Simulation summary

1. wurtzite BeO [P6₃mc, No. 186], B at the Be position, defect charge of -3: r2SCAN (remark: such values missed their lab check, which had only other elements; functionals differ on Be's initial-state shifts) Be 1s initial-state CLS (binding-energy scale, perfect-crystal reference) of one atom at a distance of 1.9 Å from the defect centre -2.11 eV, Be 1s initial-state CLS (binding-energy scale, perfect-crystal reference) of one atom at a distance of 2.2 Å from the defect centre -1.88 eV, Be 1s initial-state CLS (binding-energy scale, perfect-crystal reference) of one atom at a distance of 2.3 Å from the defect centre -2.47 eV, Be 1s initial-state CLS (binding-energy scale, perfect-crystal reference) of one atom at a distance of 2.4 Å from the defect centre -1.64 eV, Be 1s binding energy shift from the defect-free crystal in the initial-state approximation, for one atom 2.5 Å from the defect centre (lower value of 2 site types at this distance) -2.23 eV, initial-state chemical shift of the beryllium 1s binding energy, referenced to the perfect lattice, for the atom with the higher value of 2 distinct kinds lying 2.5 Å from the centre of the defect -1.57 eV